NpOI [P4/nmm]; LDA+U; net magnetization: 1.33 μ_B/atom